{"formula": "hydroxylated (101) face of α-cristobalite SiO2 with 4.9 OH nm⁻² present as single silanols", "case": "band of the bend of OH bonded to Hf and Si (one mode per cell) at the reacting site after the step O-HfI3* + H → O-HfI2* + HI (earlier: HfI4 binds at O-H and loses I as HI), slab model with a cell area of 1.6 nm²", "xc": "rev-vdW-DF2", "remark": "such values missed their lab check in r2SCAN+rVV10; the product may have lower forms", "harmonic wavenumber [1/cm]": 1100}